With r2SCAN, we obtain for CdSrSb2 (Pnma, no. 62) a formation energy per atom of -0.70 eV per atom.

Calculations on BiPbO2F (P4/nmm, no. 129) with optB86b-vdW yield a formation energy per atom of -1.58 eV per atom.

With r2SCAN, we obtain for Ni3Y2Si6 (Cmmm, no. 65) a formation energy per atom of -0.75 eV per atom.

Calculations on TaTeCl (P31m) with r2SCAN+rVV10 yield a formation energy per atom of -0.76 eV per atom.

With r2SCAN, we obtain for PtNi3 (R-3m, no. 166) a formation energy per atom of -0.07 eV per atom.

With PBE, we obtain for NaAlTe2 (Pna21) a formation energy per atom of -0.68 eV per atom.

Calculations on CrRbCl3 (C2/c, no. 15) with r2SCAN+U yield a formation energy per atom of -1.75 eV per atom.

With r2SCAN, we obtain for Fe2SrOSe2 (Pmmn, no. 59) a formation energy per atom of -1.38 eV per atom.

Calculations on LiAlCr4O8 (F-43m) with r2SCAN+U yield a formation energy per atom of -2.57 eV per atom.

With r2SCAN, we obtain for CsKCdO2 (Pnma) a formation energy per atom of -1.23 eV per atom.

Calculations on NaAlVO4 (Cmc21) with PBEsol yield a formation energy per atom of -2.48 eV per atom.

With PBE, we obtain for VFeSb (P-3m1) a formation energy per atom of 0.06 eV per atom.

Calculations on VMn3O6 (P1, no. 1) with r2SCAN+U yield a formation energy per atom of -2.15 eV per atom.

Calculations on LaHSe (P63/mmc, no. 194) with PBE yield a formation energy per atom of -1.52 eV per atom.

With HSEsol, we obtain for Cs2Zn3TeS3 (P21/c) a formation energy per atom of -1.04 eV per atom.

Calculations on SrCl2·2H2O (C2/c, no. 15) with r2SCAN+D3 yield a formation energy per atom of -1.72 eV per atom. In experiments on it, the formation enthalpy is -1438 kJ/mol for SrCl2(H2O)2, or -1.656 eV/atom (298 K).

Calculations on Tl2SiS3 (P-1, no. 2) with r2SCAN yield a formation energy per atom of -0.70 eV per atom.

With r2SCAN, we obtain for Li2Sr3Ni7 (R-3m) (no spin) a formation energy per atom of 0.07 eV per atom.

Calculations on Ni3YP2 (P6/mmm, no. 191) with r2SCAN yield a formation energy per atom of -0.78 eV per atom.

Calculations on CaFeF6 (P21) with r2SCAN+U yield a formation energy per atom of -2.90 eV per atom.

Calculations on Er2AlGe2 (Immm) with r2SCAN yield a formation energy per atom of -0.81 eV per atom.

With r2SCAN, we obtain for lithium hexafluoromanganate(IV) (Im-3, no. 204) a formation energy per atom of -2.79 eV per atom.

Calculations on AgSbCl6 (R-3, no. 148) with r2SCAN yield a formation energy per atom of -0.81 eV per atom.

Calculations on monoclinic ferric niobate (P2/c, no. 13) with r2SCAN+rVV10 yield a formation energy per atom of -2.44 eV per atom.